Crystal  Space group  Method  D(E_F) [per eV per atom]
Cu5 Pd6 W1  #65  r²SCAN  0.46
Fe5 Pd1  #65  r²SCAN  0.58
Al3 Cu1 Sc2  #25  r²SCAN  0.59
NbRhIrZn  I-4m2  r²SCAN  0.32
Ag2 Ba6 Ir1  #14  r²SCAN  0.68
Mo1 Rh1 Ti1 V1  #216  r²SCAN  0.39
Cu3 Zr1  #225  r²SCAN  0.68
MgRu5Si4  P4/mmm  r²SCAN  0.34